## HfNbN2 (Cm, no. 8)
PBEsol results
ΔEf: -1.6 eV/atom

## Sb2Se2Te (R-3m, no. 166), under biaxial strain of +2% in the (0001) plane
PBE+D3(BJ) results
a: 4.191 angstrom
cell length c: 27.95 angstrom
ρ_calc: 6.199 g/cm^3
mean distance to the closest neighbouring atom: 2.899 angstrom
minimum distance from Se to its nearest neighbors: 2.836 angstrom
first-shell Se bond distance (max.): 2.836 angstrom
observed: unstrained Sb2Se2Te (hexagonal, R-3m): a = 4.12, c = 29.5 Å (single crystal, approximate, end of single-phase solid solution range)

## Pb2TiMnO6 (Fm-3m)
LDA results
remark: not the ground state
calculated electronic band gap: 0.4 eV

## MoCo2Ni (Pmm2, no. 25)
RPBE results
remark: doubtful: it includes the strain energy of another functional's geometry
ΔEf: 0.1 eV/atom

## Cs2HgSe (Fm-3m, no. 225)
PBEsol results
bulk modulus: 16 GPa

## BaCl2 (Pnma, no. 62), under biaxial strain of -1.2% in the (001) plane
PBEsol results
first-shell Ba bond distance (max.): 3.481 angstrom
ε⊥ (normal to the (001) plane): 1.013 %

## Ti2NBr (P-6m2, no. 187), +2% biaxial strain parallel to (0001), zero out-of-plane strain
PBE results
lowest zone-center optical phonon frequency (negative if imaginary): 132.6 1/cm

## ordered HgTe0.5S0.5 (R-3m, no. 166)
LAK results
remark: doubtful
average Fermi velocity: 6.951 10⁵ m/s

## MnFe2CoNi8 (P4/mmm)
revPBE results
calculated electronic band gap: 0.0 eV

## double perovskite Sr2AlTaO6 (Fm-3m, no. 225)
WC results
calculated electronic band gap: 3.7 eV

## HfZr2N3 (I4/mmm, no. 139), under biaxial strain of +2% in the (100) plane
PBEsol results
remark: doubtful: the k-mesh, or the interpolation on it, may be too coarse
electronic density of states near the Fermi level (within about 0.2 eV): 0.308 states/eV per atom

## Pb6SeTe5 (P2/m, no. 10)
PBEsol results
a: 7.820 angstrom
lattice parameter b: 4.517 angstrom
cell length c: 11.06 angstrom
ρ_calc: 8.331 g/cm^3
mean distance to the closest neighbouring atom: 3.161 angstrom
β (conventional cell): 90.01 °

## W3MoS4Se4 (Cm, no. 8), under biaxial strain of -0.8% in the (100) plane
GFN1-xTB (tight binding) results
cell volume per atom: 18 Å^3/atom

## Sr3RuMnO7 (I4mm, no. 107)
r2SCAN results
net spin moment: 0.5 Bohr magnetons per atom

## Mn3IrN (Pm-3m, no. 221), under biaxial strain of +1% in the (001) plane
PBEsol results
remark: doubtful
electronic density of states near the Fermi level (within about 0.2 eV): 1.289 states/eV per atom
E_strained − E_unstrained: 4.242 meV per atom
mean in-plane normal stress in the tension-positive convention: 6.858 GPa

## InGaSSe, sheet, +0.5% in-plane biaxial strain
PBEsol results
remark: doubtful
IP: 6.0 eV